Formula & Space group & System & Theory & Remark & Specific surface energy [J/m2] & experiment \\
\hline
InBNP (11$\bar{2}$0) surface & P3m1, #156 & thickness t = 10.1 Å & PW91 & doubtful: it includes the strain energy of another functional's geometry & 0.65 & - \\
SnSrS$_{3}$ (010) surface & Pnma, #62 & thickness t = 7.7 Å & PBEsol & - & 0.59 & - \\
CuAgClBr (11$\bar{2}$0) surface & P3m1, #156 & thickness t = 7.9 Å & PET-MAD-S 1.6+D3(BJ) (machine-learned potential) & - & 0.19 & - \\
Hf3NbN4 & C2/m & (100) surface, 15.5 Å film & PET-OMAD-S (machine-learned potential) & - & 2.44 & - \\
V4GaS8 & F-43m & (001) surface, 4.8 Å film & r²SCAN & doubtful: it includes the strain energy of another functional's geometry & 0.39 & - \\
ordered Zr$_{0.5}$Ti$_{0.5}$Si (010) surface & P2$_{1}$/m, #11 & thickness t = 3.7 Å & PBEsol & doubtful: it includes the strain energy of another functional's geometry & 2.09 & - \\
ordered Hf$_{0.5}$Ti$_{0.5}$N (110) surface & P4/mmm, #123 & thickness t = 6.6 Å & PBEsol & - & 1.54 & - \\
WHfO$_{4}$ (010) surface & Cmmm, #65 & thickness t = 10.4 Å & r²SCAN & doubtful: it includes the strain energy of another functional's geometry & 1.12 & - \\
ordered AlP$_{0.6}$As$_{0.4}$ (100) surface & Imm2, #44 & thickness t = 5.9 Å & r²SCAN & doubtful: it includes the strain energy of another functional's geometry & 1.02 & - \\
PNbS4 & I-4 & (100) surface, 5.6 Å film & PBE & doubtful: it includes the strain energy of another functional's geometry & 0.14 & - \\
Au & Fm-3m & (111) surface, 21.6 Å film & PBE & - & 0.72 & Au (fcc, Fm-3m): mean surface energy 1.4 J/m² (solid surface tension) \\
fluorite-type In$_{2}$Au (111) surface & - & thickness t = 7.7 Å & LDA & doubtful: it includes the strain energy of another functional's geometry & 0.75 & - \\